{"formula": "KFeTiSe3", "sg": "P21/m", "xc": "r2SCAN", "average volume per atom [Å3/atom]": 24.0}